The (100) face of Ag2S2SeSn (Cmc2_1) was studied in DD-RSH-CAM, as a correction to r2SCAN+rVV10, where its ionisation energy by DD-RSH-CAM equals 6.07 eV and its electron affinity by DD-RSH-CAM equals 4.59 eV.
Al2FeZr6 (P-62m) was studied in r²SCAN, where its shear modulus equals 52 GPa and its Young's modulus equals 133 GPa.
Within r²SCAN, the (11-26) face of Be3Ta (R-3m) is found to have a surface energy of 3.05 J/m2.
The (001) surface of K2Zn3S4 (Ibam) was studied in r2SCAN+rVV10 (remark: may be polar), where its surface energy equals 1.18 J/m2.